First-principles data

Compound	Space group	System	Theory	Remark	Result
AuBiRb2	Cmcm, no. 63	substitutional Mg on the Au site (MgAu), 12.5% Mg substitution	HSE06 hybrid DFT	-	computed largest gap near E_F 0.968 eV; computed HOMO-LUMO energy gap ΔE_HL 0.000 eV
Se4SnZr	Pmn21, no. 31	substitutional Nb on the Zr site (NbZr), 1/4 substitution	rev-vdW-DF2	doubtful: it includes the strain energy of another functional's geometry	substitution energy 1.44 eV
CGaHf2	R3m, no. 160	substitutional Si on the Ga site (SiGa), 1/7 substitution	BEEF-vdW	doubtful	substitution energy 0.03 eV
CoFeNi6	Cmcm, no. 63	-	HSE06 hybrid DFT	doubtful: it includes the strain energy of another functional's geometry	enthalpy of mixing ΔH_mix from the I4/mmm end members CoNi3 and FeNi3 2.079 meV per atom
HfRu3Zr2	P-3m1, no. 164	-	r2SCAN meta-GGA	-	average volume per atom 17.1 Å³/atom
BaNOY(110)	Pca21, no. 29	thickness t = 10.9 Å	HSE06 hybrid DFT	-	ionization potential (IP) 2.62 eV
AsGa4N2P(010)	Cm, no. 8	thickness t = 7.1 Å	DFT (PBEsol)	-	computed minimum direct band gap 0.823 eV
Cu3Pd	P63/mmc, no. 194	-	HISS	-	electronic density of states near the Fermi level (within about 0.2 eV) 0.222 states/eV per atom
Au2Ga2Zn	P63/mmc, no. 194	substitutional Cu on the Au site (CuAu), 1/12 substitution	r2SCAN+SOC	-	electronic density of states near the Fermi level (within about 0.4 eV) 0.343 states/eV per atom
Chevrel-phase Mo6S8Y	-	neutral S vacancy defect (VS) (next to 4 Mo), 30-site supercell, all Δμ = 0 relative to the elemental phases	HSE06 hybrid DFT	doubtful: it includes the strain energy of another functional's geometry	E_form 3.42 eV
Ag4Be2GeSiTe8	Amm2, no. 38	-	PET-OMat-S (machine-learned potential)	-	polycrystalline shear wave velocity 1.695 km/s; Debye temperature (elastic) 183.9 K
Cu2NiSn	P4/nmm	-	HISS	-	electronic density of states near the Fermi level (within about 0.4 eV) 0.282 states/eV per atom
AlGa3In4Sb8	Pm, no. 6	-	r2SCANh	-	computed largest gap near E_F 0.567 eV; computed HOMO-LUMO energy gap ΔE_HL 0.567 eV
AgBr2I(100)	C2/m, no. 12	thickness t = 3.7 Å	SevenNet-0+D3(BJ) (machine-learned potential)	-	specific surface energy 0.18 J/m^2
PbTe (lead(II) telluride)	-	(11-20)-cut slab, thickness ≈ 11 Å	DFT-LDA	-	work function φ 4.62 eV
Cu2GaAlS4	I-42m	As substituting for S, 1 in 16	r2SCAN meta-GGA	-	lattice parameter a 5.258 Å; lattice parameter c 10.79 Å; mean distance between the dopant and its 4 nearest neighbours 2.357 Å; ΔV_atom/V_atom 1.108 %
Au3CaMg2	P4/mmm, no. 123	-	WC	-	electronic density of states near the Fermi level (within about 0.4 eV) 0.376 states/eV per atom
Cd3SSe2	P63mc	(10-10) surface, 7.3 Å film	HSEsol	-	ionization potential (IP) 6.30 eV
GeSn(001)	P21, no. 4	15.1 Å thick hydrogen-passivated film	DFT (PBEsol)	-	excess energy per unit surface area vs. the bulk and free H2 molecules 0.716 J/m^2
Be2MgP2(11-20)	P-3m1, no. 164	thickness t = 9.1 Å	LAK	-	E_vac − E_CBM 3.71 eV
Ti4AgC3	P63/mmc	-	SevenNet-l3i5 (machine-learned potential)	-	stiffness matrix element C44 65.20 GPa; polycrystalline Poisson's ratio ν (Hill average) 0.278
Al3CuPt4(100)	Fmmm, no. 69	thickness t = 9.9 Å	DFT-LDA	doubtful: it includes the strain energy of another functional's geometry	specific surface energy 2.22 J/m^2
BiInSn(11-20)	P3m1, no. 156	thickness t = 5.1 Å	r2SCAN+SOC	-	electronic density of states near the Fermi level (within about 0.2 eV) 0.275 states/eV per atom
NbSi2Zr2	P4/mbm, no. 127	-	r2SCAN+D3(BJ)-ATM	-	electronic density of states near the Fermi level (within about 0.2 eV) 0.398 states/eV per atom